Computed values

We ran SCAN on SnCuAuZr (Pmmm) and found that its DOS within ~0.2 eV of E<sub>F</sub> is 0.413 states/eV per atom and its average Fermi velocity is 5.717 10⁵ m/s. We ran PBEsol on Al<sub>2</sub>InScN<sub>4</sub> (C2/m) (remark: doubtful) and found that its direction-averaged hole mass m<sub>h</sub> (harmonic mean) is 0.527 m_0.